Calculated properties

With r2SCAN meta-GGA, we obtain for Cu3SbP4O16 (Pm) a magnetic moment of 0.0 μB per atom. With r2SCAN+U, we obtain for PuKF4 (P4/mmm) a magnetic moment of 0.0 μB per atom. Calculations on CuBiBa2S5 (Cmc21) with r2SCAN+rVV10 yield a magnetic moment of 0.0 μB per atom. With r2SCAN+rVV10, we obtain for Pu3TlRb3Se8 (R-3m) a magnetic moment of 0.9 μB per atom. Calculations on IrRbCsF6 (P312) with r2SCAN meta-GGA yield a magnetic moment of 0.1 μB per atom. Calculations on PuO2H2Br (P21/m) with r2SCAN meta-GGA yield a magnetic moment of 0.0 μB per atom. With r2SCAN meta-GGA, we obtain for PuCe2Sr3N6 (C2/m) a magnetic moment of 0.3 μB per atom. With r2SCAN+U, we obtain for PuScNaBr6 (P-31c) a magnetic moment of 0.7 μB per atom. With r2SCAN meta-GGA, we obtain for Co3ZrB (Pm-3m) a magnetic moment of 0.0 μB per atom. With r2SCAN meta-GGA, we obtain for K2Ni2USe4 (P-1) a magnetic moment of 0.0 μB per atom. Calculations on Al3MnLa3Ge2 (P-62m) with r2SCAN meta-GGA yield a magnetic moment of 0.0 μB per atom. With r2SCAN+U, we obtain for ZnMn2GeO6 (R3) a magnetic moment of 0.8 μB per atom. With r2SCAN+U+rVV10, we obtain for InFe2I8 (Cm) a magnetic moment of 0.0 μB per atom. With r2SCAN meta-GGA, we obtain for ScPd3Cs2F12 (R-3m) a magnetic moment of 0.0 μB per atom. With r2SCAN+U, we obtain for NiSbAsO6 (P-31c) a magnetic moment of 0.0 μB per atom. Calculations on Cd2Tl5Cl12 (C2/m) with r2SCAN+rVV10 yield a magnetic moment of 0.1 μB per atom.